Calculated properties

bare Mo(110) versus amorphous Si3N4 with 4.3 NH2 and 4.3 NH per nm², initial uptake of MoCl5 after the inhibitor ethanol (100 Pa; a full layer wherever it stays), precursor at 10 Pa
functional: transition-state theory on rev-vdW-DF2//r2SCAN+rVV10 (no better than guessing on published processes)
remark: this method missed its lab check on sticking probabilities; first steps on ideal surfaces, not a film's selectivity; one patch of a glass that a learned potential made; the slab has a lower form; this approach missed its lab check on selectivity; uptake on Mo(110) is rough; uptake on Si3N4 is rough
log10 of the uptake rate on Mo(110) over that on Si3N4 (250 °C): 0.0
log10 of the uptake rate on Mo(110) over that on Si3N4 (400 °C): 0.5